Zr4CN3 in Cmmm, sulfur atom occupying a nitrogen lattice site (site 2 of 2), 1 out of 12 by DFT (PBE) => unit-cell edge length a 6.610 Å, unit-cell edge length b 9.346 Å, c 3.295 Å, average distance from the dopant site to its 6 nearest neighbors 2.490 Å, relative variation of the volume per atom 2.942 %
3C-GaP by HSE06+D3(BJ) => calculated largest energy gap near the Fermi level 2.288 eV, calculated energy separation between the highest filled and lowest empty states 2.288 eV; vs lab value: band gap = 2.26 eV (zinc blende, indirect)
MgSn2ZnO4 in P4/mmm by MACE-MPA-0 (machine-learned potential) => average volume per atom 14 A^3/atom
rock-salt InN, neutral missing indium atom, supercell of 32 atoms by DFT (PBEsol) (remark: doubtful) => mean density of states in a window of roughly ±0.4 eV centred on E_F 0.374 states/eV per atom
GaSbSTe2 in Imm2 by DFT (PBE) => mean density of states in a window of roughly ±0.4 eV centred on E_F 0.348 states/eV per atom
ordered Cd0.8Hg0.2S(11-20) surface in R3m, film thickness 4.1 Å by PBEsol+D3(BJ) (remark: doubtful: it includes the strain energy of another functional's geometry) => E_surf 0.6 J/m^2
Zn8SeS3Te4 in I-4m2 by DFT (PBEsol) => electron band mass 0.11 m₀
fcc La in Fm-3m, (001) surface, 5.1 Å film by r2SCAN meta-GGA => calculated energy gap 0.0 eV; vs lab value: bulk La (fcc, Fm-3m): band gap = 0 eV (a metal, no gap)
GeSi2 in P3m1, aluminum atom occupying a silicon lattice site (next to 4 Si), 1 out of 16 by DFT (PBEsol) => ΔE_sub 0.9 eV
rhombohedral NbNaO3 in R3c by DFT-LDA => calculated energy gap 2.7 eV; vs lab value: NbNaO3 (perovskite, Pbcm): band gap = 3.3 eV
Mo2W in I4/mmm by DFT (PBEsol) => unit-cell edge length a 3.134 Å, c 9.412 Å
SnSi4Ge5 in Cm by DFT (PBE) => average volume per atom 23 A^3/atom
GeSSe in P3m1, two-dimensional crystal, 3 ML by HSE06 hybrid DFT (remark: doubtful: the step to a band edge, which was taken from another method's bands, may not hold here) => ionization potential 5.8 eV
GeBi2Se2Te2 in R3m by rev-vdW-DF2 => calculated direct gap E_g,dir 0.523 eV
Zr2HfCN2 in P3m1, hydrogen atom occupying a nitrogen lattice site (next to 3 Hf and 3 Zr), 1 out of 8 by SCAN (remark: doubtful: it includes the strain energy of another functional's geometry) => ΔE_sub 3.2 eV
CoNi2Al3 in P21/m by PET-OMat-S (machine-learned potential) => average volume per atom 12 A^3/atom